GdZnPO in R-3m, (11-20) surface, 9.7 Å film; DFT (PBEsol); surface energy: 1.04 J/m²
Ru$_3$Ti$_5$ in P4/mmm, no. 123, (110) facet, film thickness 10.8 Å; HISS (remark: doubtful: it includes the strain energy of another functional's geometry); surface energy: 2.65 J/m²
BeCN$_2$ in I$\bar{4}$2d, no. 122, (110) facet, film thickness 10.9 Å; hybrid DFT (HSE06); surface energy: 0.23 J/m²
dimagnesium silicate in Fddd, no. 70, (001) facet, film thickness 5.4 Å; HISS (remark: doubtful: it includes the strain energy of another functional's geometry); surface energy: 1.18 J/m²
CoNi$_2$Pt$_2$ in R3m, no. 160, (11$\bar{2}$0) facet, film thickness 9.2 Å; BEEF-vdW (remark: doubtful: it includes the strain energy of another functional's geometry); surface energy: 1.87 J/m²
As$_2$Mg$_2$Sr in P$\bar{3}$m1, no. 164, (11$\bar{2}$0) facet, film thickness 13.2 Å; MACE-MPA-0 (machine-learned potential); surface energy: 0.75 J/m²
LaN$_2$V in P3$_1$21, no. 152, (10$\bar{1}$0) facet, film thickness 11.2 Å; PET-OMat-S (machine-learned potential); surface energy: 1.25 J/m²
WAlO4 in P21/c, (010) surface, 9.0 Å film; PET-MAD-S 1.6 (machine-learned potential); surface energy: 1.23 J/m²
PdTa$_3$ in Cmmm, no. 65, (100) facet, film thickness 5.2 Å; hybrid DFT (HSE06) (remark: doubtful: it includes the strain energy of another functional's geometry); surface energy: 2.69 J/m²
Ga$_6$RhSr$_2$ in P$\bar{3}$m1, no. 164, (10$\bar{1}$0) facet, film thickness 15.6 Å; DFT (PBEsol); surface energy: 0.66 J/m²
Al$_3$GaGe$_2$W$_3$ in C2, no. 5, (001) facet, film thickness 6.7 Å; DFT (PBEsol); surface energy: 2.23 J/m²
N$_2$NbTa in P$\bar{6}$2m, no. 189, (10$\bar{1}$0) facet, film thickness 5.9 Å; DFT (PBEsol); surface energy: 3.27 J/m²
Ni$_2$Si$_2$Y$_3$ in Immm, no. 71, (100) facet, film thickness 4.0 Å; MACE-MPA-0 (machine-learned potential); surface energy: 1.39 J/m²
CaHgSn in P6$_3$mc, no. 186, (11$\bar{2}$0) facet, film thickness 9.6 Å; r2SCAN+SOC (remark: doubtful: it includes the strain energy of another functional's geometry); surface energy: 0.77 J/m²
Sc5Se4S in Immm, (010) surface, 8.0 Å film; hybrid DFT (HSE06) (remark: doubtful: it includes the strain energy of another functional's geometry); surface energy: 0.40 J/m²
Pt7Ag6 in R-3m, (10-11) surface, 9.0 Å film; r2SCAN+SOC (remark: doubtful: it includes the strain energy of another functional's geometry); surface energy: 1.38 J/m²
KPtRbTe$_2$ in Imm2, no. 44, (100) facet, film thickness 4.0 Å; hybrid DFT (HSE06) (remark: doubtful: it includes the strain energy of another functional's geometry); surface energy: 0.51 J/m²
AlNNiSc in P4/nmm, no. 129, (100) facet, film thickness 8.3 Å; DFT (r2SCAN); surface energy: 1.68 J/m²
V3B2 in P4/mbm, (101) surface, 5.3 Å film; DFT (PBEsol); surface energy: 4.20 J/m²
MoRh$_4$ in I4/m, no. 87, (110) facet, film thickness 12.8 Å; rev-vdW-DF2 (remark: doubtful: it includes the strain energy of another functional's geometry); surface energy: 2.92 J/m²
CuZnTe2 in P3m1, (11-20) surface, 6.2 Å film; PBEsol+D3(BJ) (remark: doubtful: it includes the strain energy of another functional's geometry); surface energy: 0.70 J/m²
Mg6AuBi2 in P-62m, (10-10) surface, 6.6 Å film; SCAN+rVV10 (remark: doubtful: it includes the strain energy of another functional's geometry); surface energy: 0.66 J/m²
As$_2$CuZr$_6$ in P$\bar{6}$2m, no. 189, (10$\bar{1}$0) facet, film thickness 19.2 Å; DFT (r2SCAN); surface energy: 1.69 J/m²
Al2O3 in P21/c, (010) surface, 12.0 Å film; DFT (PBEsol); surface energy: 1.29 J/m²; vs expt.: Al2O3 (phase not stated): mean surface energy = 0.905 J/m² (face)